First-principles data

Formula; Case; Method; Remark; Gibbs free energy barrier at 80 °C (largest rise from the reactants or any preceding minimum) [kJ mol⁻¹]; log10 of the per-bond transition state theory rate in s⁻¹ at 80 °C in 1 M etchant
Si-N cleavage reaction in silicon nitride wet etching by aqueous HF₂⁻ (model cluster Si(NHSiH₃)F₂-NHSiH₃); 3 additional explicit water molecules, 1 M etchant, associative mechanism; ωB97M-V/SMD//B3LYP-D4; "this method missed its lab check; the change with temperature is unreliable; ωB97M-V's Si-N barriers are far below those from measured etch rates"; 37.9; 7.3